clean (110) surface of molybdenum, reaction [C6H6N]* + Mo(NtBu)2(NMe2)2 → NMe2* + [C6H6N]Mo(NtBu)2(NMe2)* (Mo(NtBu)2(NMe2)2 = bis(tert-butylimido)bis(dimethylamido)molybdenum) at a full inhibitor layer of aniline (bound by aniline → C6H6N* + ½ H2; 2.6 per nm²), less one molecule per cell,, cell footprint 1.54 nm², gas pressure set to 10 Pa by transition-state theory on optB88-vdW//r²SCAN+rVV10 (remark: not checked against measurements; an unconfirmed saddle; with estimated vibrations) => Arrhenius activation energy of the reaction from the adsorbed state (250 °C) 0.10 eV, log10 of the rate constant of the reaction from the adsorbed state in s⁻¹ (250 °C) 8.6, log10 of the reverse rate constant in s⁻¹ (250 °C) 4.5, log10 of the forward rate per site in s⁻¹, ignoring the reverse reaction (250 °C) 3.4
bimolecular gas-phase abstraction step CH3 + WF6 → CH3F + WF5 by ωB97M-V//ωB97X-D3(BJ) (remark: this method missed its lab check on activation energies; strong spin-orbit coupling is left out) => activation enthalpy at 298 K (from separated reactants, doublet path) 69.5 kJ/mol
tetragonal (P42/nmc) Hf0.5Zr0.5O2 with Gd on 18.8% of the cation sites and compensating vacancies on 4.69% of the O sites, stress-free, one quasi-random Hf13Zr13Gd6O61 cell by HSE06 (remark: the same calculation in r2SCAN+rVV10 missed its lab check; the tetragonal cell is distorted, and is tetragonal only on average; nearer to cubic than to tetragonal) => mean static permittivity (at fixed strain) 29.3, lowest principal static permittivity (at fixed strain) 26.3, middle principal static permittivity (at fixed strain) 28.6, highest principal static permittivity (at fixed strain) 33.1
InGaZnO4 (IGZO) (No. 10), substitutional lithium impurity at the zinc site neighboring a substitutional silicon impurity at the gallium site, Ga and Zn ordered in rows, charge +1, spin 1/2, about C1 symmetry, nucleus: O with 2 Ga at 1.86 to 2.08 Å and 2 Zn at 2.04 to 2.05 Å, 2.68 Å from the atom with the most spin by HSE06 => principal ¹⁷O hyperfine value (smallest in size) 4.39 MHz, principal ¹⁷O hyperfine value (middle in size) 4.62 MHz, principal ¹⁷O hyperfine value (largest in size) -18.3 MHz, core-polarization part of the isotropic ¹⁷O hyperfine coupling 6.16 MHz